* HfZrAsP (P63mc): r2SCAN bulk modulus 140 GPa
* tetragonal bismuth oxybromide: r2SCAN+rVV10 bulk modulus 44 GPa
* cubic Sc4ON3 (Pm-3m): r2SCAN bulk modulus 211 GPa
* tetragonal TiV2W5 (I4/mmm): r2SCAN bulk modulus 258 GPa
* rhombohedral K2Pt(IO3)6 (R-3): r2SCAN bulk modulus 29 GPa
* monoclinic FeTi(PO4)2 (P21/m): r2SCAN+U bulk modulus 56 GPa
* Sc6P5S (C2/m): r2SCAN bulk modulus 104 GPa
* AsS5F (P1): r2SCAN+rVV10 bulk modulus 20 GPa
* orthorhombic UIrGe (Pnma): r2SCAN bulk modulus 155 GPa
* orthorhombic YRu2SiC (Cmcm): r2SCAN bulk modulus 195 GPa
* monoclinic Hf8C3N2 (C2/m): r2SCAN bulk modulus 183 GPa
* orthorhombic Y3PdPt2In2Sn (Amm2): r2SCAN bulk modulus 108 GPa
* tetragonal Ti2MnPt (P4/mmm): r2SCAN bulk modulus 204 GPa
* tetragonal BaCaNi2Si2 (P4mm): r2SCAN+rVV10 bulk modulus 31 GPa
* spinel NiFe2S4: r2SCAN bulk modulus 108 GPa
* Ba2Pr2Co4O11 (P2/m): r2SCAN+U bulk modulus 143 GPa
* C12H8AgN3O3S (P-1): r2SCAN+rVV10 bulk modulus 17 GPa
* orthorhombic KSrBi (Pnma): r2SCAN+rVV10 bulk modulus 20 GPa
* Ca3UO6 (R-3): r2SCAN bulk modulus 103 GPa
* Ca3Au2Bi (P-3m1): r2SCAN bulk modulus 42 GPa
* monoclinic Hf4Fe2In5 (P2/m): r2SCAN bulk modulus 99 GPa
* orthorhombic YNi5B2 (Immm): r2SCAN bulk modulus 196 GPa
* triclinic BaSr3Bi4O12 (P1): r2SCAN bulk modulus 118 GPa
* orthorhombic KNa2BO3 (Pmmn): r2SCAN bulk modulus 54 GPa